formula	case	functional	remark	change in work function on coating [eV]
bare Cu(100)	ordered monolayer of the thiol C12H23F3S (R-SH → RS* + ½ H2, R = 12,12,12-trifluorododecyl), 3.16 molecules per nm², 1 per cell	r2SCAN+rVV10 on rev-vdW-DF2 geometries	this kind of calculation missed its lab check; without the metal adatoms that real thiolates bind; such changes were mostly too negative	-0.76